First-principles data

RPBE-D3//r2SCAN+rVV10 gives COS adsorbed on amorphous HfO2 with 6.7 OH per nm² (coverage 0.84 per nm², intact) (remark: not checked against measurements; one small patch, and a learned potential made the glass) an adsorption energy (negative if bound) of -0.45 eV.

ωB97M-V//r2SCAN+rVV10 gives GaCl3 adsorbed on amorphous InGaZnO4 with 6.9 OH per nm² (coverage 0.86 per nm², intact) (remark: not checked against measurements; one small patch, and a learned potential made the glass; counts from the monomer, though the vapour can be largely dimers; the surface is metastable, as it has a lower form; at best metastable, as a reacted form is lower in r2SCAN+rVV10) an adsorption energy (negative if bound) of -2.18 eV.

vdW-DF2 predicts that SiMe3(NHSiMe3) adsorbed on Ru(0001), with a quarter layer of O in hcp hollows (2×2) (coverage 0.99 per nm², intact) (remark: not checked against measurements) has an adsorption energy (negative if bound) of -0.84 eV.

RPBE//rev-vdW-DF2 predicts that the SiHCl3/Cu(111) adsorption system (remark: the same calculation in rev-vdW-DF2 missed its lab check) has an adsorption energy (negative if bound) of 0.33 eV and a formation energy (against HCl(g), SiH4(g) and H2(g)) of -1.81 eV.

rev-vdW-DF2 predicts that AlMe3 adsorbed on Mo(110), with half a layer of O in threefold hollows (2×1) (coverage 0.89 per nm², intact) (remark: not checked against measurements; counts from the monomer, though the vapour can be largely dimers; at best metastable, as a reacted form is lower in r2SCAN+rVV10) has an adsorption energy (negative if bound) of -1.26 eV.

optB88-vdW//rev-vdW-DF2 gives CH3CH(CH3)OH adsorbed on Ni(111) (remark: the same calculation in rev-vdW-DF2 missed its lab check) an adsorption energy (negative if bound) of -0.81 eV and a formation energy (against CH4(g), H2O(g) and H2(g)) of 1.31 eV.

rev-vdW-DF2//r2SCAN+rVV10 gives Pd(acac)2 adsorbed on α-cristobalite SiO2(101) with 4.9 single silanols per nm² (coverage 0.61 per nm², intact) (remark: the same calculation in r2SCAN+rVV10 missed its lab check) an adsorption energy (negative if bound) of -1.37 eV.

RPBE//rev-vdW-DF2 gives SiO adsorbed on Al-terminated Al3Ta(110) (remark: the same calculation in rev-vdW-DF2 missed its lab check) an adsorption energy (negative if bound) of -1.66 eV and a formation energy (against H2O(g), SiH4(g) and H2(g)) of -0.31 eV.

RPBE-D3//r2SCAN+rVV10 predicts that HNEt2 adsorbed on amorphous Al2O3 with 7.2 OH per nm² (coverage 0.90 per nm², intact) (remark: not checked against measurements; one small patch, and a learned potential made the glass; the surface is metastable, as it has a lower form) has an adsorption energy (negative if bound) of -1.39 eV.

HSE06-D3//r2SCAN+rVV10 predicts that H2O2 adsorbed on a freestanding MoS2 monolayer with one S vacancy per 16 top-layer S sites (coverage 0.72 per nm², intact) (remark: not checked against measurements; at best metastable, as a reacted form is lower in r2SCAN+rVV10) has an adsorption energy (negative if bound) of -0.27 eV.

HSE06-D3//r2SCAN+rVV10 predicts that SiHCl3 adsorbed on AlN(0001) with NH2 on 3/4 of the top Al atoms and NH3 on the remaining 1/4 (coverage 1.00 per nm², intact) (remark: not checked against measurements; the slab has an unscreened polarization field) has an adsorption energy (negative if bound) of -0.45 eV.

optB88-vdW//rev-vdW-DF2 gives BH3 adsorbed on Rh(111) with an Cl precoverage of 4.0 nm⁻² (1.01 nm² cell) (remark: the same calculation in rev-vdW-DF2 missed its lab check on clean surfaces) an adsorption energy (negative if bound) of -2.17 eV and a change in adsorption energy from the clean surface (positive if weaker) of 0.28 eV.

optB88-vdW//rev-vdW-DF2 predicts that surface-bound HCl on aluminum-terminated RuAl(100) (remark: the same calculation in rev-vdW-DF2 missed its lab check) has an adsorption energy (negative if bound) of -0.31 eV.

ωB97M-V//r2SCAN+rVV10 gives EtI adsorbed on amorphous Si2N2O with 1.7 NH2, 3.4 OH and 3.4 NH per nm² (coverage 0.85 per nm², intact) (remark: not checked against measurements; one small patch, and a learned potential made the glass; the surface is metastable, as it has a lower form) an adsorption energy (negative if bound) of -0.56 eV.

HSE06-D3//r2SCAN+rVV10 predicts that AlCl3 adsorbate on a fluorinated wz-ZnO(0001) slab with 5.6 bridging F per nm² (coverage 0.92 per nm², intact) (remark: not checked against measurements; partly dissociated, with a bond stretched by over 18%; the slab has an unscreened polarization field; counts from the monomer, though the vapour can be largely dimers; at best metastable, as a reacted form is lower in r2SCAN+rVV10; a bond of the surface opens) has an adsorption energy (negative if bound) of -3.80 eV.

HSE06-D3//r2SCAN+rVV10 gives Ta(NMe2)5 adsorbed on 4H-SiC(0001), with one OH on each top Si atom (coverage 1.02 per nm², intact) (remark: not checked against measurements; an idealized termination) an adsorption energy (negative if bound) of -0.84 eV.

rev-vdW-DF2//r2SCAN+rVV10 predicts that SiMe3(NMe2) adsorbed on a free monolayer of WSe2 (coverage 0.66 per nm², intact) (remark: not checked against measurements) has an adsorption energy (negative if bound) of -0.50 eV.

rev-vdW-DF2//r2SCAN+rVV10 gives atomic O on mono-H-terminated Ge(110) (coverage 0.74 per nm²) (remark: not checked against measurements; at best metastable, as a reacted form is lower in r2SCAN+rVV10; a bond of the surface opens) an adsorption energy (negative if bound) of -5.02 eV and an adsorption energy (against half a free O2 molecule) of -1.94 eV.

RPBE//rev-vdW-DF2 predicts that the HCHO/Ir(111) adsorption system (remark: the same calculation in rev-vdW-DF2 missed its lab check; some starts fell apart, so it may be short-lived) has an adsorption energy (negative if bound) of -0.27 eV and a formation energy (against CH4(g), H2O(g) and H2(g)) of 2.10 eV.

HSE06-D3//r2SCAN+rVV10 predicts that butanal adsorbed on β-Si3N4(0001) with 6.0 NH2 and 6.0 NH per nm² (coverage 0.67 per nm², intact) (remark: not checked against measurements; at best metastable, as a reacted form is lower in r2SCAN+rVV10) has an adsorption energy (negative if bound) of -0.53 eV.

rev-vdW-DF2 gives SiH2Cl2 on TiN(111) with θ(O) = 1 ML in the next N lattice positions and θ(H) = 1/3 ML on top of the O (coverage 1.08 per nm², intact) (remark: not checked against measurements; an idealized termination) an adsorption energy (negative if bound) of -0.43 eV.

r2SCAN+rVV10//rev-vdW-DF2 predicts that surface-bound CH3Cl on silicon-terminated NiSi2(111) (remark: the same calculation in rev-vdW-DF2 missed its lab check) has an adsorption energy (negative if bound) of -0.26 eV and a formation energy (against CH4(g), HCl(g) and H2(g)) of 0.68 eV.

RPA@PBEsol//r2SCAN+rVV10 predicts that HCl/fluorinated rutile-TiO2(110) (F_t 5.2 nm⁻², F_br 5.2 nm⁻²) (coverage 0.87 per nm², intact) (remark: not checked against measurements; depends on the slab's thickness; the surface is metastable, as it has a lower form) has an adsorption energy (negative if bound) of -0.15 eV.

r2SCAN+rVV10 predicts that NMe3 adsorbed on bare C54-TiSi2(001) (coverage 0.64 per nm², intact) (remark: not checked against measurements; the thin slab distorts; the surface is metastable, as it has a lower form) has an adsorption energy (negative if bound) of -1.29 eV.

RPBE//rev-vdW-DF2 predicts that Ru(EtCp)2 adsorbed on Ru/Si-terminated CsCl-type RuSi(110) (remark: the same calculation in rev-vdW-DF2 missed its lab check) has an adsorption energy (negative if bound) of 0.54 eV and a formation energy (against Ru(s), CH4(g) and H2(g)) of 16.53 eV.

optB88-vdW//rev-vdW-DF2 predicts that N2H4 adsorbed on HfN(100) exposing both Hf and N atoms (remark: the same calculation in rev-vdW-DF2 missed its lab check; the program warned about an electronic state) has an adsorption energy (negative if bound) of -1.50 eV and a formation energy (against NH3(g) and H2(g)) of 0.38 eV.

r2SCAN+rVV10//rev-vdW-DF2 predicts that HMe-amd adsorbed on Al/Ni-terminated NiAl(110) (HMe-amd: N,N'-dimethylacetamidine) (remark: the same calculation in rev-vdW-DF2 missed its lab check) has an adsorption energy (negative if bound) of -1.57 eV and a formation energy (against CH4(g), NH3(g) and H2(g)) of 3.57 eV.

RPBE//rev-vdW-DF2 gives C2H2* on NiSi(010) (Ni/Si termination, cell with b < a < c) (remark: the same calculation in rev-vdW-DF2 missed its lab check) an adsorption energy (negative if bound) of -2.14 eV and a formation energy (against CH4(g) and H2(g)) of 2.39 eV.

ωB97M-V//r2SCAN+rVV10 gives EtSH adsorbed on hydroxylated monoclinic ZrO2(-111), with 4.5 bridging OH per nm² (coverage 0.75 per nm², intact) (remark: not checked against measurements; at best metastable, as a reacted form is lower in r2SCAN+rVV10) an adsorption energy (negative if bound) of -0.94 eV.

optB88-vdW//rev-vdW-DF2 gives SiH4 on Si-terminated tetragonal MoSi2(112) with 7.3 preadsorbed O atoms per nm² (1.24 nm² cell) (remark: the same calculation in rev-vdW-DF2 missed its lab check on clean surfaces; the surface itself rearranges; the layer rearranges into a lower form than its reference; the layer has a lower arrangement that the search missed; may include a further rebuilding of the surface) an adsorption energy (negative if bound) of -0.35 eV and a change in adsorption energy from the clean surface (positive if weaker) of -0.07 eV.

r2SCAN+rVV10 predicts that the OH adsorption complex on clean W(110) (coverage 0.88 per nm², intact) (remark: this method missed its lab check) has an adsorption energy (negative if bound) of -4.42 eV.

HSE06-D3//r2SCAN+rVV10 predicts that atomic H adsorbed on diamond(111), with one H on each top C atom (coverage 1.14 per nm²) (remark: not checked against measurements) has an adsorption energy (negative if bound) of 0.01 eV and an adsorption energy (against half a free H2 molecule) of 2.28 eV.